r2SCAN+rVV10 run on Zn-Zr co-doped wurtzite AlN with 16.7% Zn and 16.7% Zr on the cation sites, film orientation (0001), -1% biaxial strain, single quasi-random Al32Zn8Zr8N48 supercell, lowest unconstrained path located for switching 48 formula units finished: volume per cation site (at the transition state) = 22.89 Å³, c/a ratio (at the transition state) = 1.631, calculated band gap (at the transition state) = 2.18 eV
r2SCAN+rVV10 run on wurtzite AlN with In on 16.7% of the cation sites and La on 16.7% of the cation sites, stress-free, one quasi-random Al32In8La8N48 cell, lowest unconstrained path found for polarization reversal in 48 formula units finished: volume per cation site (at the transition state) = 25.89 Å³, c/a ratio (at the transition state) = 1.636, calculated band gap (at the transition state) = 1.96 eV